DFT results

a mean-field microkinetic model on r²SCAN+rVV10//rev-vdW-DF2 (worse than guessing on published processes) predicts that thermally activated ALD of Ir on the (111) face of iridium by dosing (EtCp)Ir(1,3-CHD) and then H2 (doses: 10 Pa for 2 s then 100 Pa for 10 s, with 5 s purges, chd: 1,3-cyclohexadiene) (remark: this model missed its lab check; the model has no sink for the precursor's carbon, so any that stays limits growth; self-limited growth) has a net growth per cycle (GPC) of Ir at 400 °C of 1.4 atoms/nm².